## pyrochlore Hf2La2O7
r2SCAN meta-GGA results
direction-averaged CLTE at 300 K (full QHA with r2SCAN): 9.6 ×10⁻⁶ K⁻¹
proportion of the positive part of the thermal expansion coefficient α at 300 K cancelled by phonons with Grüneisen parameter γ < 0, from the r2SCAN functional: 0.00 %
experiment: linear thermal expansion coefficient = 8.76 10⁻⁶/K

## BiInO3 (space group Pna21)
r2SCAN meta-GGA results
direction-averaged CLTE at 300 K (full QHA with r2SCAN): 10.5 ×10⁻⁶ K⁻¹
proportion of the positive part of the thermal expansion coefficient α at 300 K cancelled by phonons with Grüneisen parameter γ < 0, from the r2SCAN functional: 4 %

## GaMgY (space group P-62m, no. 189)
r2SCAN meta-GGA results
direction-averaged CLTE at 300 K (full QHA with r2SCAN): 13.9 ×10⁻⁶ K⁻¹
proportion of the positive part of the thermal expansion coefficient α at 300 K cancelled by phonons with Grüneisen parameter γ < 0, from the r2SCAN functional: 0.00 %

## Ca2BaO3 (space group P-3m1, no. 164)
r2SCAN meta-GGA results
direction-averaged CLTE at 300 K (full QHA with r2SCAN): 15.2 ×10⁻⁶ K⁻¹
proportion of the positive part of the thermal expansion coefficient α at 300 K cancelled by phonons with Grüneisen parameter γ < 0, from the r2SCAN functional: 0.00 %

## inverse perovskite InTi3N
r2SCAN meta-GGA results
direction-averaged CLTE at 300 K (full QHA with r2SCAN): 5.4 ×10⁻⁶ K⁻¹
proportion of the positive part of the thermal expansion coefficient α at 300 K cancelled by phonons with Grüneisen parameter γ < 0, from the r2SCAN functional: 7 %

## Cu2CdGeTe4 (space group I-42m)
r2SCAN+rVV10 results
direction-averaged CLTE at 300 K (full QHA with r2SCAN): 9.7 ×10⁻⁶ K⁻¹
proportion of the positive part of the thermal expansion coefficient α at 300 K cancelled by phonons with Grüneisen parameter γ < 0, from the r2SCAN functional: 15 %

## WYB4 (space group Pbam, no. 55)
r2SCAN meta-GGA results
direction-averaged CLTE at 300 K (full QHA with r2SCAN): 5.2 ×10⁻⁶ K⁻¹
proportion of the positive part of the thermal expansion coefficient α at 300 K cancelled by phonons with Grüneisen parameter γ < 0, from the r2SCAN functional: 0.00 %

## Th3P4-type La3Se4
r2SCAN+rVV10 results
direction-averaged CLTE at 300 K (full QHA with r2SCAN): 16.8 ×10⁻⁶ K⁻¹
proportion of the positive part of the thermal expansion coefficient α at 300 K cancelled by phonons with Grüneisen parameter γ < 0, from the r2SCAN functional: 0.00 %

## pyrophanite (TiMnO3)
r2SCAN meta-GGA results
direction-averaged CLTE at 300 K (full QHA with r2SCAN): 8.9 ×10⁻⁶ K⁻¹
proportion of the positive part of the thermal expansion coefficient α at 300 K cancelled by phonons with Grüneisen parameter γ < 0, from the r2SCAN functional: 0.00 %

## AlZnAsS (space group R3m, no. 160)
r2SCAN meta-GGA results
direction-averaged CLTE at 300 K (full QHA with r2SCAN): 6.9 ×10⁻⁶ K⁻¹
proportion of the positive part of the thermal expansion coefficient α at 300 K cancelled by phonons with Grüneisen parameter γ < 0, from the r2SCAN functional: 8 %

## ScPtAl (space group Pnma)
r2SCAN meta-GGA results
direction-averaged CLTE at 300 K (full QHA with r2SCAN): 10.1 ×10⁻⁶ K⁻¹
proportion of the positive part of the thermal expansion coefficient α at 300 K cancelled by phonons with Grüneisen parameter γ < 0, from the r2SCAN functional: 1 %
r²SCAN coefficient of thermal expansion along the direction of lowest expansion at 300 K: 2.1 ×10⁻⁶ K⁻¹
maximum coefficient of linear thermal expansion in any direction at 300 K (r2SCAN): 16.8 ×10⁻⁶ K⁻¹

## YZr3N4 (space group C2/m)
r2SCAN meta-GGA results
direction-averaged CLTE at 300 K (full QHA with r2SCAN): 7.1 ×10⁻⁶ K⁻¹
proportion of the positive part of the thermal expansion coefficient α at 300 K cancelled by phonons with Grüneisen parameter γ < 0, from the r2SCAN functional: 0.00 %

## Na3InO3 (space group P21/c)
r2SCAN meta-GGA results
direction-averaged CLTE at 300 K (full QHA with r2SCAN): 20.8 ×10⁻⁶ K⁻¹
proportion of the positive part of the thermal expansion coefficient α at 300 K cancelled by phonons with Grüneisen parameter γ < 0, from the r2SCAN functional: 1 %

## Sc5Hf3N8 (space group R-3m)
r2SCAN meta-GGA results
direction-averaged CLTE at 300 K (full QHA with r2SCAN): 7.0 ×10⁻⁶ K⁻¹
proportion of the positive part of the thermal expansion coefficient α at 300 K cancelled by phonons with Grüneisen parameter γ < 0, from the r2SCAN functional: 0.00 %

## Rh3SnB (space group P4/mbm)
r2SCAN meta-GGA results
direction-averaged CLTE at 300 K (full QHA with r2SCAN): 10.0 ×10⁻⁶ K⁻¹
proportion of the positive part of the thermal expansion coefficient α at 300 K cancelled by phonons with Grüneisen parameter γ < 0, from the r2SCAN functional: 0.00 %

## MgHf3N (space group Cmcm)
r2SCAN meta-GGA results
direction-averaged CLTE at 300 K (full QHA with r2SCAN): 8.3 ×10⁻⁶ K⁻¹
proportion of the positive part of the thermal expansion coefficient α at 300 K cancelled by phonons with Grüneisen parameter γ < 0, from the r2SCAN functional: 0.00 %